Calculated properties

| Crystal | Symmetry | Case | Method | Result |
|---|---|---|---|---|
| GaNiO3 | P6_3/mmc | - | rev-vdW-DF2 | calculated VBM–CBM gap 0.0 eV |
| Cu4Ti3Si2 | P-62m | - | hybrid DFT (HSE06) | formation enthalpy -0.4 eV per atom |
| In2Sc2S | R-3m | under uniaxial strain of -1% in the [11-20] direction | DFT (r2SCAN) | average DOS within approximately ±0.2 eV of the Fermi level 0.610 states/eV per atom; E_strain 0.579 meV/atom; uniaxial stress (tension positive) -0.797 GPa |
| Ca2Rh3Al | R-3m | - | AM05 | average DOS within approximately ±0.2 eV of the Fermi level 0.518 states/eV per atom |